First-principles data

Within PBEsol, at the excited state's structure, CaP3O8F (P21, monoclinic) is found to have an E_CBM − E(Ce³⁺ 5d) of 0.65 eV.
Within r2SCAN, Gd2Ni2Al (Immm) is found to have an enthalpy of formation of -0.46 eV per atom.
Within VASP (LAK), the CdSe-on-Ga3InAs4 stack (Ga3InAs4 strain +1%, cation-first sequence) (remark: positive if it keeps its carrier in the second material) is found to have an offset between the valence band maxima of 1.00 eV and a conduction-band discontinuity ΔEC of -0.567 eV.
SrNiSi3 (I4mm, tetragonal) was studied in r2SCAN, where its enthalpy of formation equals -0.45 eV per atom.